{"formula": "unsupported (-101) nanosheet comprising 16 cationic layers of m-Hf0.5Zr0.5O2 (P21/c)", "case": "interleaved Hf and Zr atomic planes, adsorbate-free", "xc": "LDA on r2SCAN+rVV10 geometries", "remark": "not checked against measurements", "surface energy (mean of both faces) [J/m2]": 1.6, "energy relative to the bulk monoclinic (P21/c) phase [meV per cation]": 222.4, "magnitude of the difference between its faces' vacuum levels [eV]": 0.00}
{"formula": "isolated slab with 2 metal-atom layers built from bulk P42/nmc ZrO2 in the (101) orientation", "case": "indices for (a, b, c) = (3.6, 3.6, 5.2) Å, 4 H2O(ads) per 45 Å² on each side", "xc": "HSE06 on r2SCAN+rVV10 geometries", "remark": "the same calculation in r2SCAN+rVV10 missed its lab check", "surface energy (mean of both faces, relative to the crystal and free H2O at 0 K) [J/m2]": -0.2, "energy change from the bare film (per H2O taken up, negative if favorable) [eV]": -0.936}
{"formula": "a free-standing (100) film of 6 cation layers cut from polar orthorhombic (Pca21) HfO2", "case": "polar axis c, at +3% biaxial strain, bare", "xc": "r2SCAN on r2SCAN+rVV10 geometries", "remark": "not checked against measurements; it may have no barrier to the lower form; only metastable", "surface energy (mean of both faces, relative to the equally strained crystal) [J/m2]": 1.6, "energy relative to the bulk monoclinic (P21/c) phase without strain [meV per cation]": 572.0, "magnitude of the difference between its faces' vacuum levels [eV]": 0.00}